DFT results

When Si (elemental silicon) is calculated with optB88-vdW, the percentage deviation of the relaxed volume from the rev-vdW-DF2 result is 0.5 %. We ran r2SCAN+rVV10 on α-elemental boron (R-3m) and found that its percentage deviation of the relaxed volume from the rev-vdW-DF2 result is -0.2 %. We ran r2SCAN+rVV10 on B20 cobalt monosilicide and found that its percentage deviation of the relaxed volume from the rev-vdW-DF2 result is -3.0 %. When hcp Zn (P63/mmc) is calculated with r2SCAN+rVV10, the percentage deviation of the relaxed volume from the rev-vdW-DF2 result is -5.5 %. We ran r2SCAN+rVV10 on Rh (elemental rhodium) and found that its percentage deviation of the relaxed volume from the rev-vdW-DF2 result is -1.8 %. We ran r2SCAN+rVV10 on Pd (palladium) and found that its percentage deviation of the relaxed volume from the rev-vdW-DF2 result is -1.6 %. When CaF2-type nickel disilicide is calculated with optB88-vdW, the percentage deviation of the relaxed volume from the rev-vdW-DF2 result is 1.4 %.